ωB97M-V//ωB97X-D3(BJ) gives the gas-phase dissociation SiEt2Cl⁻ → SiEt2 + Cl⁻ (remark: not checked against measurements) an E_diss at 0 K of 1.82 eV.

ωB97M-V//ωB97X-D3(BJ) predicts that the gas-phase dissociation ReBr2⁻ → ReBr + Br⁻ (remark: not checked against measurements; a ground state's spin is unsure) has an E_diss at 0 K of 3.29 eV.

ωB97M-V//ωB97X-D3(BJ) gives the gas-phase dissociation YCl2(SMe)⁻ → YCl2 + SMe⁻ (remark: not checked against measurements) an E_diss at 0 K of 3.23 eV.

ωB97M-V//ωB97X-D3(BJ) gives the gas-phase dissociation Ti(C5Me5)(OMe)2⁺ → Ti(OMe)2⁺ + C5Me5 (remark: not checked against measurements) an E_diss at 0 K of 4.22 eV.

ωB97M-V//ωB97X-D3(BJ) gives the gas-phase dissociation MoH2⁻ → MoH + H⁻ (remark: not checked against measurements) an E_diss at 0 K of 2.69 eV.

ωB97M-V//ωB97X-D3(BJ) predicts that the unimolecular decomposition of the free SnBrI3 cation to I + SnBrI2⁺ (remark: not checked against measurements) has an E_diss at 0 K of 0.79 eV.

ωB97M-V//ωB97X-D3(BJ) predicts that the gas-phase dissociation InMe2Et⁻ → InMe2⁻ + C2H5 (remark: not checked against measurements) has an E_diss at 0 K of 1.50 eV.

ωB97M-V//ωB97X-D3(BJ) predicts that the gas-phase dissociation PhCF3⁺ → C7H5F2⁺ (SMILES F[C](F)c1ccccc1) + F (parent molecule: trifluoromethylbenzene) (remark: not checked against measurements) has an E_diss at 0 K of 2.44 eV.